SiH2Br* dissociation to SiHBr* + H* at the (110) surface of molybdenum by harmonic transition-state theory on rev-vdW-DF2 (remark: this method missed its lab check on barriers) => log10 k_f(200 °C) in s⁻¹ 12.7, log10 k_f(300 °C) in s⁻¹ 12.8, log10 k_f(400 °C) in s⁻¹ 12.9, log10 of the backward rate constant in site⁻¹ s⁻¹ at 300 °C and unit coverages 8.3
reaction CCH2CH2CO* + O* → CCHCH2CO* + OH* on the Ru(0001) surface by harmonic transition-state theory on rev-vdW-DF2 (remark: this method missed its lab check on barriers) => log10 of the forward rate constant in s⁻¹ at 200 °C, per site at unit coverages -2.5, log10 of the forward rate constant in s⁻¹ at 300 °C, per site at unit coverages 0.1, log10 of the forward rate constant in s⁻¹ at 400 °C, per site at unit coverages 2.0, log10 of the backward rate constant in site⁻¹ s⁻¹ at 300 °C and unit coverages 5.2
chlorine loss from adsorbed MoOCl2 (MoOCl2* → MoOCl* + Cl*) on the Mo/Si-terminated (110) slab of tetragonal MoSi2 by harmonic transition-state theory on r2SCAN+rVV10//rev-vdW-DF2 (remark: the same calculation in rev-vdW-DF2 missed its lab check on barriers; the saddle has no imaginary mode on a rigid slab) => log10 k_f(200 °C) in s⁻¹ 10.9, log10 k_f(300 °C) in s⁻¹ 11.3, log10 k_f(400 °C) in s⁻¹ 11.6, log10 of the backward rate constant in site⁻¹ s⁻¹ at 300 °C and unit coverages 10.8
the reaction Al(C2H5)2(Cp)* → Al(C2H5)2* + (Cp)* on Al/Co-terminated CoAl(110) by harmonic transition-state theory on RPBE//rev-vdW-DF2 (remark: the program warned about an electronic state; no saddle was found on the path) => log10 k_f(200 °C) in s⁻¹ 12.1, log10 k_f(300 °C) in s⁻¹ 12.7, log10 k_f(400 °C) in s⁻¹ 13.1, log10 of the backward rate constant in site⁻¹ s⁻¹ at 300 °C and unit coverages 11.9, log₁₀ of the surface reaction probability per collision from the gas phase at 300 °C -0.6
the reaction CH3C(C)CH* → CH3CCH* + C* on Al/Ni-terminated NiAl(110) by harmonic transition-state theory on optB88-vdW//rev-vdW-DF2 (remark: the same calculation in rev-vdW-DF2 missed its lab check on barriers) => log10 k_f(200 °C) in s⁻¹ 2.2, log10 k_f(300 °C) in s⁻¹ 4.2, log10 k_f(400 °C) in s⁻¹ 5.5, log10 of the backward rate constant in site⁻¹ s⁻¹ at 300 °C and unit coverages 4.0
reaction H2O* + I* → HI* + OH* on Si-terminated NbSi2(10-12) by harmonic transition-state theory on rev-vdW-DF2 (remark: this method missed its lab check on barriers) => log10 of the forward rate constant in s⁻¹ at 200 °C, per site at unit coverages 5.5, log10 of the forward rate constant in s⁻¹ at 300 °C, per site at unit coverages 6.6, log10 of the forward rate constant in s⁻¹ at 400 °C, per site at unit coverages 7.3, log10 of the backward rate constant in site⁻¹ s⁻¹ at 300 °C and unit coverages 11.0
reaction Ir(MeCp)(cod)* → Ir(cod)* + (MeCp)* on Ir(111) precovered with 0.6 (MeCp) per nm², 1.61 nm² cell, cod: 1,5-cyclooctadiene by harmonic transition-state theory on r2SCAN+rVV10//rev-vdW-DF2 (remark: the same calculation in rev-vdW-DF2 missed its lab check on clean surfaces' barriers; the saddle is mainly another motion than the bond's breaking; may be too fast, as any rise to the separated fragments isn't counted) => log10 k_f(200 °C) in s⁻¹ 3.1, log10 k_f(300 °C) in s⁻¹ 4.9, log10 k_f(400 °C) in s⁻¹ 6.2
the reaction Rh(acac)3* → Rh(acac)2* + acac* on Al/Rh-terminated RhAl(110), acac: acetylacetonate by harmonic transition-state theory on r2SCAN+rVV10//rev-vdW-DF2 (remark: the same calculation in rev-vdW-DF2 missed its lab check on barriers; DFT didn't follow the whole path) => log10 k_f(200 °C) in s⁻¹ 7.9, log10 k_f(300 °C) in s⁻¹ 8.8, log10 k_f(400 °C) in s⁻¹ 9.4, log10 of the backward rate constant in site⁻¹ s⁻¹ at 300 °C and unit coverages -13.8, log₁₀ of the surface reaction probability per collision from the gas phase at 300 °C -0.4
the reaction SiCl2N(CH3)2* → N(CH3)2* + SiCl2* on Si-terminated C49-TiSi2(021) (axes a < c < b) by harmonic transition-state theory on optB88-vdW//rev-vdW-DF2 (remark: the same calculation in rev-vdW-DF2 missed its lab check on barriers; the barrier may be too low, as DFT didn't follow the whole path) => log10 k_f(200 °C) in s⁻¹ 9.8, log10 k_f(300 °C) in s⁻¹ 10.4, log10 k_f(400 °C) in s⁻¹ 10.9, log10 of the backward rate constant in site⁻¹ s⁻¹ at 300 °C and unit coverages 7.3
decomposition of adsorbed Rh(acac)2 to adsorbed Rh(acac) and adsorbed acetylacetonate on Rh(211), acac: acetylacetonate by harmonic transition-state theory on RPBE//rev-vdW-DF2 => log10 k_f(200 °C) in s⁻¹ 7.9, log10 k_f(300 °C) in s⁻¹ 8.8, log10 k_f(400 °C) in s⁻¹ 9.4, log10 of the backward rate constant in site⁻¹ s⁻¹ at 300 °C and unit coverages 4.4
the reaction H2O* → OH* + H* on Sc/Si-terminated ScSi(010) (axes c < a < b) by harmonic transition-state theory on RPBE//rev-vdW-DF2 => log10 k_f(200 °C) in s⁻¹ 7.6, log10 k_f(300 °C) in s⁻¹ 8.5, log10 k_f(400 °C) in s⁻¹ 9.1, log10 of the backward rate constant in site⁻¹ s⁻¹ at 300 °C and unit coverages -2.7, log₁₀ of the surface reaction probability per collision from the gas phase at 300 °C -2.5
the reaction Mo(NH3)Cl4* → Mo(NH2)Cl4* + H* on Mo/N-terminated β-Mo2N(001) by harmonic transition-state theory on optB88-vdW//rev-vdW-DF2 (remark: the same calculation in rev-vdW-DF2 missed its lab check on barriers) => log10 k_f(200 °C) in s⁻¹ -0.1, log10 k_f(300 °C) in s⁻¹ 2.0, log10 k_f(400 °C) in s⁻¹ 3.5, log10 of the backward rate constant in site⁻¹ s⁻¹ at 300 °C and unit coverages 0.2
decomposition of adsorbed CH2NH2 to adsorbed CH2 and adsorbed NH2 on the Co(0001) surface by harmonic transition-state theory on r2SCAN+rVV10//rev-vdW-DF2 (remark: the same calculation in rev-vdW-DF2 missed its lab check on barriers) => log10 k_f(200 °C) in s⁻¹ 4.0, log10 k_f(300 °C) in s⁻¹ 5.6, log10 k_f(400 °C) in s⁻¹ 6.7, log10 of the backward rate constant in site⁻¹ s⁻¹ at 300 °C and unit coverages 3.2
reaction Ta(CH3O)5* + H* → Ta(CH3O)4* + CH3OH* on Al-terminated Al3Ta(110) by harmonic transition-state theory on RPBE//rev-vdW-DF2 => log10 of the forward rate constant in s⁻¹ at 200 °C, per site at unit coverages -5.6, log10 of the forward rate constant in s⁻¹ at 300 °C, per site at unit coverages -2.3, log10 of the forward rate constant in s⁻¹ at 400 °C, per site at unit coverages 0.1, log10 of the backward rate constant in site⁻¹ s⁻¹ at 300 °C and unit coverages 4.1
the reaction CH3CHCH2* → CH3CHCH* + H* on Al/Sc-terminated Al3Sc(111) by harmonic transition-state theory on optB88-vdW//rev-vdW-DF2 (remark: the same calculation in rev-vdW-DF2 missed its lab check on barriers) => log10 k_f(200 °C) in s⁻¹ 4.9, log10 k_f(300 °C) in s⁻¹ 6.4, log10 k_f(400 °C) in s⁻¹ 7.4, log10 of the backward rate constant in site⁻¹ s⁻¹ at 300 °C and unit coverages 4.6, log₁₀ of the surface reaction probability per collision from the gas phase at 300 °C -4.0
reaction Al(C2H5)2(Cp)* → Al(C2H5)2* + (Cp)* on Al-terminated Al3Ti(110) by harmonic transition-state theory on optB88-vdW//rev-vdW-DF2 (remark: the same calculation in rev-vdW-DF2 missed its lab check on barriers; the barrier may be far too high, as the path may not begin at the reactant's lowest pose; DFT didn't follow the whole path) => log10 k_f(200 °C) in s⁻¹ 8.9, log10 k_f(300 °C) in s⁻¹ 9.7, log10 k_f(400 °C) in s⁻¹ 10.3, log10 of the backward rate constant in site⁻¹ s⁻¹ at 300 °C and unit coverages 4.5, log₁₀ of the surface reaction probability per collision from the gas phase at 300 °C -0.1